crystal & space group & system & functional & result \\
\hline
tetragonal Ga$_2$NAs & P$\bar{4}$m2 & +3.38% [100]/[001] shear strain & PBEsol & mean distance to the nearest neighbour 2.127 Å; shortest distance from As to its first shell of neighbours 2.353 Å; longest distance from As to its first shell of neighbours 2.385 Å \\
rutile-type silica & - & +3.6% [001]/[100] shear strain & PBE & mean distance to the nearest neighbour 1.757 Å; shortest distance from Si to its first shell of neighbours 1.757 Å; longest distance from Si to its first shell of neighbours 1.837 Å \\
monoclinic Ru$_5$Pt$_3$Ni$_2$ & P2/m & at the lattice parameters of Fe$_5$Pt$_3$Ni$_2$ & LDA & mean distance to the nearest neighbour 2.474 Å; mean distance from the Ru site to its 12 nearest neighbours 2.577 Å \\
trigonal VSnS$_3$Se & P3m1 & ε = -3.6% along [1$\bar{1}$00], all other strain components zero & PBE+D3(BJ) & mean distance to the nearest neighbour 2.469 Å; shortest distance from Se to its first shell of neighbours 2.646 Å; longest distance from Se to its first shell of neighbours 2.647 Å \\